Computed values

r2SCAN meta-GGA run on Ta₆Al₇ [R3̄m], interstitial Be finished: single-atom beryllium binding energy in the host = -2.70 eV, ΔV_rel(Be_i) = 13.2 Å^3, net spin moment change of the simulation cell after inserting one beryllium atom = 0.00 μ_B
r2SCAN meta-GGA run on YRh4Ge6 [I-42m], interstitial Be finished: single-atom beryllium binding energy in the host = -0.85 eV, ΔV_rel(Be_i) = 3.5 Å^3, net spin moment change of the simulation cell after inserting one beryllium atom = 0.00 μ_B
r2SCAN meta-GGA run on L12 Cu₃Al [Pm3̄m], interstitial Be (remark: sensitive to the k-mesh) finished: single-atom beryllium binding energy in the host = -1.76 eV
r2SCAN meta-GGA run on BaNi₁₂B₆ [R3̄m], interstitial Be finished: single-atom beryllium binding energy in the host = -1.05 eV, ΔV_rel(Be_i) = 11.2 Å^3, net spin moment change of the simulation cell after inserting one beryllium atom = 0.00 μ_B
r²SCAN+rVV10 run on CdZnTe₂ [I4̄2d], interstitial Be (remark: with the framework broken) finished: single-atom beryllium binding energy in the host = -2.55 eV
r2SCAN meta-GGA run on NiGe₂ [Cmce], interstitial Be (remark: with one Ni atom pushed out of its site, with the framework broken) finished: single-atom beryllium binding energy in the host = -1.64 eV
r2SCAN meta-GGA run on Nb₂C [Pnma], interstitial Be finished: single-atom beryllium binding energy in the host = -1.17 eV, ΔV_rel(Be_i) = 7.9 Å^3, net spin moment change of the simulation cell after inserting one beryllium atom = 0.00 μ_B
r2SCAN meta-GGA run on Ta11V4 [P42/mnm], interstitial Be finished: single-atom beryllium binding energy in the host = -1.93 eV, ΔV_rel(Be_i) = 10.4 Å^3, net spin moment change of the simulation cell after inserting one beryllium atom = 0.00 μ_B
r2SCAN meta-GGA run on Zr3C2 [R-3m], interstitial Be finished: single-atom beryllium binding energy in the host = -0.42 eV, ΔV_rel(Be_i) = 7.6 Å^3, net spin moment change of the simulation cell after inserting one beryllium atom = 0.00 μ_B
r2SCAN meta-GGA run on Nb₅Ge [Cmmm], interstitial Be (remark: in a cell of 12 atoms) finished: single-atom beryllium binding energy in the host = -1.54 eV, ΔV_rel(Be_i) = 14.1 Å^3
r2SCAN meta-GGA run on Ti₄TaN₄ [I4/m], interstitial Be finished: single-atom beryllium binding energy in the host = -1.38 eV, ΔV_rel(Be_i) = 6.4 Å^3, net spin moment change of the simulation cell after inserting one beryllium atom = 0.00 μ_B
r2SCAN meta-GGA run on Hf₁₂ZrN₇ [R3̄], interstitial Be finished: single-atom beryllium binding energy in the host = -0.60 eV, ΔV_rel(Be_i) = 9.3 Å^3, net spin moment change of the simulation cell after inserting one beryllium atom = 0.00 μ_B
r2SCAN meta-GGA run on Ta3AlC [Cmcm], interstitial Be finished: single-atom beryllium binding energy in the host = -2.65 eV, ΔV_rel(Be_i) = 11.1 Å^3, net spin moment change of the simulation cell after inserting one beryllium atom = 0.00 μ_B
r²SCAN+U run on CaNiVO(PO₄)₂ [Pnma], interstitial Be finished: single-atom beryllium binding energy in the host = 2.07 eV, ΔV_rel(Be_i) = 5.2 Å^3, net spin moment change of the simulation cell after inserting one beryllium atom = 2 μ_B
r2SCAN meta-GGA run on MnFeCo₆ [Amm2], interstitial Be finished: single-atom beryllium binding energy in the host = -2.45 eV, ΔV_rel(Be_i) = 10.7 Å^3, net spin moment change of the simulation cell after inserting one beryllium atom = -0.66 μ_B
r2SCAN meta-GGA run on CoNi7Si8 [P-1], interstitial Be (remark: sensitive to the k-mesh) finished: single-atom beryllium binding energy in the host = -0.75 eV
r2SCAN meta-GGA run on Lu2O3 [Ia-3], interstitial Be (remark: with the framework broken) finished: single-atom beryllium binding energy in the host = -2.90 eV
r2SCAN meta-GGA run on V₃N₂ [R3̄c], interstitial Be finished: single-atom beryllium binding energy in the host = -2.64 eV, ΔV_rel(Be_i) = 6.5 Å^3, net spin moment change of the simulation cell after inserting one beryllium atom = 0.00 μ_B
r2SCAN meta-GGA run on orthorhombic MnGeN₂, interstitial Be (remark: with the framework broken) finished: single-atom beryllium binding energy in the host = -1.97 eV
r2SCAN meta-GGA run on Nb₃AlC [Cmcm], interstitial Be finished: single-atom beryllium binding energy in the host = -2.05 eV, ΔV_rel(Be_i) = 9.9 Å^3, net spin moment change of the simulation cell after inserting one beryllium atom = 0.00 μ_B
r2SCAN meta-GGA run on beta-Si₃N₄, interstitial Be (remark: with the framework broken) finished: single-atom beryllium binding energy in the host = -2.83 eV
r2SCAN meta-GGA run on Fe₄AlSi₃ [P4/mmm], interstitial Be finished: single-atom beryllium binding energy in the host = -4.55 eV, ΔV_rel(Be_i) = 12.6 Å^3, net spin moment change of the simulation cell after inserting one beryllium atom = 0.00 μ_B
r2SCAN meta-GGA run on Co₂Si [Pnma], interstitial Be finished: single-atom beryllium binding energy in the host = -2.01 eV, ΔV_rel(Be_i) = 13.1 Å^3, net spin moment change of the simulation cell after inserting one beryllium atom = 0.89 μ_B
r2SCAN meta-GGA run on NaGaO2 [Pbca], interstitial Be (remark: with the framework broken) finished: single-atom beryllium binding energy in the host = -1.52 eV